Simulation summary

Crystal & Space group & System & Functional & Frequency below which heat is carried in 100 nm grains (50%) [cm-1] & Frequency below which heat is carried in 100 nm grains (90%) [cm-1] \\
\hline
CsSmMnSe$_{3}$ & No. 63 & at 300 K & r²SCAN+rVV10 & 49 & 142 \\